First-principles data

Calculations on Mo₂WNbS₈ (Pmm2) (under uniaxial strain of +2.4% in the [100] direction) with LDA yield a density of electronic states g(E) within roughly 0.4 eV on either side of the Fermi level of 0.299 states/eV per atom.

With rSCAN, we obtain for SbBP₂ (P3m1) (under an applied pressure of 4.5 GPa) a density of electronic states g(E) within roughly 0.4 eV on either side of the Fermi level of 0.270 states/eV per atom.

With GFN1-xTB (tight binding), we obtain for GeSi₈C₃ (Cm) (uniaxially strained by +2% along [001], zero transverse strain) a density of electronic states g(E) within roughly 0.4 eV on either side of the Fermi level of 0.166 states/eV per atom, an E(ε) − E(0) of 4.043 meV per atom and a σ (uniaxial, tension positive) of 3.684 GPa.

Calculations on Mn3InC (Pm-3m) (spins ferromagnetic) with PBEsol yield a density of electronic states g(E) within roughly 0.4 eV on either side of the Fermi level of 0.941 states/eV per atom, a near-E_F spin polarization of -29.95 % and a largest on-site spin moment of 1.474 Bohr magnetons.